Computed values

According to GW (G0W0 from LDA), ordered WSSe0.5Te0.5 in P3m1 (-1% biaxial strain in the (0001) plane) has a calculated band gap of 1.24 eV.